| crystal | symmetry | case | theory | remark | result |
|---|---|---|---|---|---|
| Al(N(CH₃)₂)2(acac)* → Al(N(CH₃)₂)(acac)* + N(CH₃)₂* on the Al/Co-terminated CoAl(110) surface | - | acac: acetylacetonate | harmonic transition-state theory on rev-vdW-DF2 | this method missed its lab check on barriers; the program warned about an electronic state | lg(k_fwd/s⁻¹) at 200 °C 4.3; lg(k_fwd/s⁻¹) at 300 °C 6.0; lg(k_fwd/s⁻¹) at 400 °C 7.2; lg(k_rev/s⁻¹) at 300 °C, site-normalised, unit coverages 2.5; log10 of the reactive uptake coefficient per gas-surface collision at T = 300 °C 0.0 |
| Hf₀.₅Zr₀.₅O₂ + 6.25 at.% Y (cation basis), orthorhombic Pbca, antipolar, with 1.56% of O sites empty to balance the dopant charge | - | clamped to the polar phase's (001) plane at -2% biaxial strain, in its own lowest orientation, one quasi-random Hf15Zr15Y2O63 cell | r²SCAN+rVV10 | - | effective coordination number of Y 6.4; mean bond length of yttrium atoms 2.256 Å; effective coordination number of Hf 6.8; mean bond length of hafnium atoms 2.133 Å; effective coordination number of Zr 6.7; mean bond length of zirconium atoms 2.145 Å |
| H-covered 4H-SiC(0001̄) with bilayer steps, apart from the reacting sites | - | reaction SiCl4(g) → SiCl3* + Cl* (dissociative adsorption; SiCl3 goes to the C atom and Cl to the Si atom) at an atom of a step's edge and a top atom bonded to it (bare Si and bare C), 2.62 nm² cell | r²SCAN+rVV10 | - | d(Si–C) at the TS (bond formed) 3.05 Å; d(Cl–Si) at the TS (bond formed) 2.74 Å; d(Si–Cl) at the TS (bond cleaved) 2.10 Å; lower bound on the size of the imaginary frequency along the reaction coordinate at the TS 91 1/cm |
| SiIN(C(CH₃)(NCH₃))(CH₃)* → SiN(C(CH₃)(NCH₃))(CH₃)* + I* on Si-terminated RhSi(011) (MnP-type, b < a < c) | - | - | optB88-vdW//rev-vdW-DF2 | the same calculation in rev-vdW-DF2 missed its lab check | activation energy from the adsorbed reactant 0.28 eV |
| amorphous InGaZnO4 | - | O atom (bonded to 2 In and 2 Zn; 3.98 Å from the defect) at interstitial H (charge -1; as a hydroxyl; nearest metals Zn at 2.4 Å, Zn at 2.5 Å, Ga at 2.5 Å, Ga at 2.5 Å and In at 2.8 Å) | r²SCAN | not checked against measurements; a learned potential made the glass; metals trap two of the electrons, and in HSE06 such forms are almost never as stable as charge +1; without the cell's charged background, about 0.2 eV higher per unit of positive charge; with the core hole its sign may differ | ΔE_B(O 1s, initial state) with respect to the pristine-film O average -0.19 eV; ΔE_B(O 1s, initial state) with respect to the same site in the defect-free cell 0.10 eV |
| [Ag(NH₃)₄]⁺(aq) | - | tetrahedral, singlet | B3LYP-D4/C-PCM with 12 explicit outer waters | a species often fell apart among outer waters | ⟨r(Ag–NH₃)⟩ 2.385 Å; number of hydrogen bonds donated to outer-sphere water molecules 4; number of H-bonds accepted by the solute from the outer waters 0.00 |
| NbReSi | P6̄2m | r2SCAN structure | LAK | - | G/A (ballistic) across (0001) 0.552 ×10¹⁵ S/m²; G/A (ballistic) across (101̄0) 0.294 ×10¹⁵ S/m²; G/A (ballistic) across (112̄0) 0.294 ×10¹⁵ S/m²; G/A (ballistic) across (101̄1) 0.505 ×10¹⁵ S/m² |
| Sn single atom on pristine 1T-phase PtSe₂ monolayer, free-standing | - | - | RPBE on r²SCAN+rVV10 geometries | not checked against measurements | permeation barrier across the sheet, referenced to the lowest-energy site 2.04 eV |
| gaseous AlF(CH3)2 | - | - | ωB97M-V//r²SCAN+rVV10 | only r2SCAN+rVV10 has a lab check's verdict | ΔE_dim per dimer, negative when the dimer is bound -1.95 eV |
| monoclinic ZrO2 | P21/c | Mn on Zr's site | HSE06 | this method missed its lab check | lowest value of q among the stable charge states -2 e |
| second intermediate in the aqueous cleavage of the Si-O bond of SiF3-OSiH3 (a cluster model of SiO2) by HF with H3PO4 | - | 3 further explicit waters, etchant at 1 mol/L, its parts already together, associative path; at this point: adduct | B3LYP-D4/C-PCM | - | silicon–oxygen separation along the bond to the leaving group 1.753 Å |
| adsorbate-free α-Al₂O₃(0001) | - | ordered monolayer of the phosphonic acid C2H7O3P (R-PO(OH)2 → RPO3H* + H*, R = ethyl, H* on a surface anion), 3.41 molecules per nm², 2 per cell | BEEF-vdW on rev-vdW-DF2 geometries | not checked against measurements; protons moved, so the layer isn't quite the equation's product; includes a rearrangement of the surface | ΔE_rxn per molecule (vs uncoated surface + gas, negative if favourable) -3.39 eV |
| amorphous HfO₂ surface with OH at an areal density of 6.7 nm⁻² | - | N atom (bonded to 2 C and Hf; accepting an H bond from O) of intact adsorbed Hf(NMe2)4, coverage 0.84 per nm² | r²SCAN on r²SCAN+rVV10 geometries | one small patch, and a learned potential made the glass; at best metastable, as a reacted form is lower; a bond of the surface opens | N Bader charge (ground state) -1.31 e; final-state Bader charge of N, including the core-hole charge -1.20 e; Bader electrons gained by the adsorbate upon core-hole creation (overestimates the charge transfer) 0.13 |
| amorphous oxide with a metal composition of In:Ga:Zn = 1:3:2 | - | Zn atom (neighbours O at 1.90, 2.09, 2.11 and 2.43 Å; H at 1.67 Å; nearest metal In at 2.94 Å; 1.67 Å from the defect) at an O vacancy holding one H (charge -1; as H on metal; the missing O was bonded to 1 In and 2 Ga; nearest metals Ga at 1.5 Å, Ga at 1.7 Å, In at 2.7 Å, Zn at 3.1 Å and In at 3.5 Å) | r²SCAN | not checked against measurements; a learned potential made the glass; metals trap two of the electrons, and in HSE06 such forms are almost never as stable as charge +1; without the cell's charged background, about 0.2 eV higher per unit of positive charge; with the core hole its sign may differ | ΔE_B(Zn 1s, initial state) with respect to the pristine-film Zn average 0.49 eV; ΔE_B(Zn 1s, initial state) with respect to the same site in the defect-free cell -0.02 eV |
| MgF2(110) | - | ligand transfer F* + BCl3 → Cl* + BFCl2, which hands Cl to a top Mg atom (originally bonded to 5 F), 1.58 nm² cell | HSE06-D3(BJ)//r²SCAN+rVV10 | not checked against measurements; the ligand ends on another atom | energy change of reaction, separated reactants to products after desorption -0.31 eV |
| ordered Hf₀.₅Zr₀.₅O₂ | Pc | Hf-site Co, net spin 4 μB at charge -1 and 3 μB at charge -2 | DD-r²SCAN | a real capture probably passes through an excited state; such barriers missed their lab check, and real ones can be far lower | electron capture barrier from Marcus theory (initial charge state -1) 1.89 eV |
| atomic carbon adsorbed as a layer on Al-terminated Al₃Ti(110) | - | 1.4 nm² cell | optB88-vdW//rev-vdW-DF2 | not checked against measurements; the surface itself rearranges; at best metastable in rev-vdW-DF2; lies above a mixture of thinner and denser layers in rev-vdW-DF2 | E_form per adsorbate (mean, 6.4 nm⁻², reference states CH₄(g), H₂(g)) 1.80 eV |
| gas-phase dissociation BHEt → BH + C2H5 | - | - | ωB97M-V//ωB97X-D3(BJ) | not checked against measurements | bond dissociation energy at 0 K 3.40 eV |
| phosphosilicate glass with one P to eight Si (modelled as Si32P4O74) | - | reaction P=O + NH3 → P(NH2)-OH of one molecule with one P=O bond, at one 1.46 Å bond picked as typical, with the attacked P bonded to O at 1.46, O at 1.55, O at 1.57 and O at 1.58 Å, and the double bond's O to 1 P, in the product | r²SCAN+rVV10 | the glass is a bond-switching model | distance from the attacked P to the double bond's O 1.67 Å; r(P_attacked–N_molecule) 1.65 Å; separation between the incoming molecule's N and the transferred H 2.44 Å; distance from the double bond's O to the transferred H 0.98 Å |
| bcc W(110) roughened by 0.25 monolayer of its own atoms on random lattice sites | - | mean of 2 samples, 114 Å² surface cell | PBEsol + Boltzmann transport | the same calculation in r2SCAN missed its lab check | surface diffuseness 1 − p (0 = fully specular) 0.706; resistivity increase due to surface scattering times film thickness, per surface, for thick films, averaged over the direction of current flow 9.48 μΩ cm nm; one surface's contribution to (ρ − ρ_0)d in a thick film with current along [001] 11.56 μΩ cm nm; one surface's contribution to (ρ − ρ_0)d in a thick film with current along [11̄0] 7.40 μΩ cm nm |
| SiMe3(NMe2) adsorbed on α-cristobalite SiO2(101) with 4.9 single silanols per nm² | - | coverage 0.61 per nm², intact | RPBE-D3//r²SCAN+rVV10 | the same calculation in r2SCAN+rVV10 missed its lab check | E_ad (negative values indicate attraction to the surface) -0.99 eV |
| Pca2₁ ZrO₂ with 6.25% Dy on cation sites, compensated by vacancies on 1.56% of O sites | - | stress-free, one quasi-random Zr30Dy2O63 cell | PBEsol | - | average clamped static dielectric constant 26.6; long-axis (a) static dielectric constant, strain-clamped 22.4; ε_22(0), electronic plus ionic, at fixed strain 28.4; ε_c at fixed strain (static, polar axis) 29.1 |
| wurtzite Al₀.₇₅Sc₀.₂₅N carrying Hf on the cation sublattice at 4.17% site occupancy and C on the anion sublattice at 4.17% site occupancy | - | stress-free, one quasi-random Al34Sc12Hf2C2N46 cell | r²SCAN+rVV10 | - | effective coordination number of N 3.8; mean bond length of nitrogen atoms 1.940 Å; effective coordination number of C 3.9; mean bond length of carbon atoms 1.995 Å |
| Nb(110) with 3.3 F/nm² on the terrace | - | etch step *NbF3 + *F → NbF4(g) (the Nb is an adatom, and takes F from the terrace), 1.23 nm² cell | r²SCAN+rVV10 | not checked against measurements; the open-shell product is less sure; the product is barely a minimum | product desorption energy 3.29 eV |